With GGA-PBEsol, we obtain for HfAl₂MgO₆ [R3, #146] an electron effective mass of 0.62 m_0.